Computed values

| Compound | Symmetry | Method | Remark | Heat of formation [eV atom⁻¹] |
|---|---|---|---|---|
| MgCeLuGe2 | Cmmm, orthorhombic | PBE | doubtful: it includes the strain energy of another functional's geometry | -0.7 |